We ran DFT (r2SCAN) on cubic BaHfNbO₆Sr [F4̄3m, cubic] and found that its unit cell dimension a is 8.204 Å, its density ρ is 7.124 g/cm^3 and its ⟨d_NN⟩ is 2.208 Å.